{"formula": "MnO8P2Zn2", "sg": "P2_1/c", "xc": "r²SCAN+U", "P a-axis RMS displacement at 298 K [angstrom]": 0.075, "rms displacement u_rms of P along [010] at T = 298 K [angstrom]": 0.080, "root mean square atomic displacement (P, ∥ c, 298 K) [angstrom]": 0.085, "O a-axis RMS displacement at 298 K [angstrom]": 0.106, "rms displacement u_rms of O along [010] at T = 298 K [angstrom]": 0.102, "root mean square atomic displacement (O, ∥ c, 298 K) [angstrom]": 0.108}